First-principles data

With PBEsol, we obtain for In3GaN4 (P-43m) (+3.6% (110) biaxial strain) a density of 6.475 g/cm³, a mean distance to the nearest neighbour of 2.070 Å, a shortest distance from Ga to its first shell of neighbours of 1.992 Å, a longest distance from Ga to its first shell of neighbours of 2.028 Å and a strain normal to the (110) plane of -2.353 %.